## InBPSb in R3m
rSCAN results
hole effective mass (harmonic mean over directions): 0.159 m_0

## CdCN2 in R-3m, sheared by +3.6% between the [11-20] and [1-100] axes
PBEsol results
remark: without LO-TO splitting
ω_max(Γ): 2044 cm⁻¹

## BeCuAgGeSe4 in I-4
r2SCAN results
V/N: 21.7 Å³/atom

## LaFe2P2 in I4/mmm, at 6 GPa
PBEsol+DMFT results
largest lasting magnetic moment of any d shell in the paramagnetic regime: 0.128 μ_B
largest equal-time local magnetic moment of any d shell: 1.661 μ_B
quasiparticle mass enhancement 1/Z: 1.213

## In2Ga2TeS5 in Cm
rVV10 results
E_form: -0.64 eV/atom

## NbNi4 in I4/m
HSE06 results
V/N: 11.7 Å³/atom

## Zn2SiO4 phase III, (010) in-plane biaxial strain of +1%, no out-of-plane cell relaxation
r²SCAN+D3(BJ)-ATM results
calculated E_g (direct): 3.327 eV
measured: unstrained Zn2SiO4 (willemite, R-3): band gap = 5.4 eV

## Mg2ZnCdTe4 in Pm
PBEsol results
static dielectric constant κ: 9.5

## AsSI in P3m1, using the SbSI cell parameters
rev-vdW-DF2 results
calculated E_g (direct): 1.517 eV

## Zr3VP4 in P3m1
HISS results
calculated VBM–CBM gap: 0.00 eV

## MoTeS4 in P2/m
HSE06 results
remark: doubtful
calculated VBM–CBM gap: 0.29 eV

## W2Al in I4/mmm
MACE-MPA-0 (machine-learned potential) results
C44: 79.36 GPa
ν_VRH: 0.338
longitudinal sound velocity v_l (polycrystalline): 5.076 km/s
S-wave velocity of the polycrystalline material: 2.508 km/s
Debye temperature from elastic wave velocities: 336.6 K